Calculated properties

We ran DFT (PBE) on a nanosheet of Sc₂Se₂Te and found that its electron effective mass is 0.55 electron masses.
When Sc2In3AlN6 in Amm2 (+1.5% uniaxial strain along [010]) is calculated with DFT (PBEsol), the electron effective mass is 0.18 electron masses.